Computed values

Task: estimate the HSE06 on r2SCAN geometries result for tellurium on the phosphorus sublattice at the In-core 90° Shockley partial dislocation in indium phosphide (F-43m) (Burgers vector 1/6⟨112⟩, line along ⟨110⟩, glide plane (111), core structure: glide set, with the double-period reconstruction, one defect per 16.7 Å of line) (remark: not checked against measurements).
Answer: stable q (core site, E_F 64% of the way from VBM to CBM) 1 e and stable q (bulk site, E_F 64% of the way from VBM to CBM) 1 e

Q: What does DD-PBE0 on r2SCAN geometries give for one additional Co atom in an sp²-bonded amorphous BN network (Fermi level at the middle of the band gap) (remark: not checked against measurements; the glass is a bond-switching model; no lower charge was tried; the guest binds to a flaw of the glass in some cells)?
A: The lowest-energy charge state is -1 e.

Task: estimate the r2SCAN+rVV10 on r2SCAN geometries result for a single Ir interstitial in H-free a-SiOC containing 9% C (Fermi level at the middle of the band gap) (remark: not checked against measurements; the glass is a bond-switching model).
Answer: lowest-energy charge state 0.00 e

Q: What does r2SCAN+rVV10 on r2SCAN geometries give for an extra Sn atom in hydrogenated amorphous silicon carbonitride (SiCN:H) with 21% H (Fermi level at mid-gap) (remark: not checked against measurements; the glass is a bond-switching model; no lower charge was tried; the guest binds to a flaw of the glass in some cells)?
A: The lowest-energy charge state is 0.00 e.

Q: What does HSE06 on r2SCAN geometries give for N_Si at the C-core 90° Shockley partial in the basal plane of silicon carbide (P6_3mc) (4H polytype, Burgers vector 1/3⟨1-100⟩, line along ⟨11-20⟩, glide plane (0001), core structure: glide set, with the double-period reconstruction, one defect per 12.3 Å of line) (remark: not checked against measurements)?
A: The thermodynamically stable defect charge state at the core, midgap Fermi level is 0.00 e, the most stable charge state in the bulk with the Fermi level at mid-gap is 1 e, the (+1/0) transition level above the bulk valence band maximum for the defect at the dislocation core is 1.45 eV, the (0/-1) transition level above the bulk valence band maximum for the defect at the dislocation core is 2.15 eV, the ε(+1/0) − E_VBM in the bulk is 1.83 eV and the ε(0/-1) − E_VBM in the bulk is 2.13 eV.

Task: estimate the HSE06 on r2SCAN geometries result for V interstitial at the Lomer dislocation in silicon (Fd-3m) (Burgers vector 1/2⟨110⟩, line along ⟨110⟩, glide plane (001), core structure: 5/7 ring, one defect per 15.4 Å of line) (remark: not checked against measurements; the crystal between the cell's cores is strongly sheared).
Answer: thermodynamically stable defect charge state at the core, midgap Fermi level 0.00 e, most stable charge state in the bulk with the Fermi level at mid-gap 1 e, (+2/0) transition level above the bulk valence band maximum for the defect at the dislocation core 0.51 eV, ε(+2/+1) − E_VBM in the bulk 0.44 eV and ε(+1/0) − E_VBM in the bulk 1.00 eV

Q: What does HSE06 on r2SCAN geometries give for hydrogen interstitial at the Ga-core 30-degree Shockley partial in gallium phosphide (F-43m) (Burgers vector 1/6⟨112⟩, line along ⟨110⟩, glide plane (111), core structure: glide set, with its core atoms paired along the line, one defect per 15.4 Å of line) (remark: not checked against measurements)?
A: The thermodynamically stable defect charge state at the core, midgap Fermi level is 1 e, the most stable charge state in the bulk with the Fermi level at mid-gap is 1 e and the ε(+1/-1) − E_VBM in the bulk is 1.30 eV.

Task: estimate the HSE06 on r2SCAN geometries result for Cd replacing Zn at a screw-type threading dislocation with a c-type Burgers vector in zinc oxide (P6_3mc) (b = [0001], line direction [0001], lowest-energy core found, one defect every 10.4 Å along the line) (remark: not checked against measurements).
Answer: thermodynamically stable defect charge state at the core, midgap Fermi level 0.00 e, most stable charge state in the bulk with the Fermi level at mid-gap 0.00 e and (+2/0) transition level above the bulk valence band maximum for the defect at the dislocation core 0.47 eV

Q: What does DFT (r2SCAN) give for Rh_i in amorphous LaAlO3 (Fermi level at the middle of the band gap) (remark: not checked against measurements; a learned potential made the glass)?
A: The lowest-energy charge state is 1 e.

Q: What does HSE06 on r2SCAN geometries give for an extra Mo atom in amorphous GeSe (Fermi level at mid-gap) (remark: not checked against measurements; a learned potential made the glass; no lower charge was tried)?
A: The lowest-energy charge state is 0.00 e.

Q: What does PBEsol on r2SCAN geometries give for a single Ni interstitial in low-density amorphous SiO2 (Fermi level at the middle of the band gap) (remark: not checked against measurements; the glass is a bond-switching model; a higher charge may be more stable)?
A: The lowest-energy charge state is 1 e.

Q: What does HSE06 on r2SCAN geometries give for P on Sb's site at the Ga core of the 30° Shockley partial in GaSb (F-43m) (Burgers vector 1/6⟨112⟩, line along ⟨110⟩, glide plane (111), core structure: glide set, with its core atoms paired along the line, one defect per 17.3 Å of line) (remark: not checked against measurements; an electronic state is unsure)?
A: The thermodynamically stable defect charge state at the core, midgap Fermi level is 0.00 e and the most stable charge state in the bulk with the Fermi level at mid-gap is 0.00 e.